First-principles data

## Ba₄Ag₂Ga (No. 166), neutral antisite Ag on the Ga sublattice, 28-atom cell, chemical potentials of the pure elements
r2SCAN+SOC results
formation energy: 0.45 eV

## NbCrGaC (No. 186), (112̄0) facet, 6.0 Å slab
PBEsol results
surface energy: 2.68 J/m2

## CdHg₅SeTe₅ (No. 1), Cl incorporated on the Te sublattice (site 1 of 5), 1 out of 10
PBEsol results
substitution energy: -0.33 eV

## La₂ZnO₄ (No. 12)
vdW-DF-cx results
remark: doubtful: it includes the strain energy of another functional's geometry
formation energy: -2.97 eV/atom

## Sc7Co2S2 (Imm2)
PET-OMat-S (machine-learned potential) results
lowest optical phonon at the zone centre (negative if imaginary): 97.32 cm⁻¹

## VMnRuZn (No. 216), Ni incorporated on the Ru sublattice, 1 out of 8
PBEsol results
remark: doubtful
substitution energy: -0.01 eV

## Ti5In2Sn (I4/mmm), (100) surface, 4.1 Å film
r²SCAN results
surface energy: 1.51 J/m2

## Ti₆TaIn₅ (No. 65), (010) facet, 13.1 Å slab
r²SCAN results
theoretical band gap: 0.00 eV

## Rb2SbF5 (Cmcm)
r2SCAN+D4 results
mean electron effective mass: 1.06 m_e

## Pt3TeSe2S3 (Cm)
r2SCAN+D3(BJ) results
mean distance from S to its 3 nearest neighbours: 2.424 Å
mean distance from Se to its 3 nearest neighbours: 2.508 Å

## SnGe3 (I-42d)
LDA results
density of states within about 0.2 eV of the Fermi level: 0.036 states/eV per atom

## ordered Sr₂Si₀.₅Ge₀.₅O₄ (No. 65)
PBEsol results
energy of mixing from Sr2SiO4 and Sr2GeO4 in the I4/mmm structure: -1.092 meV/atom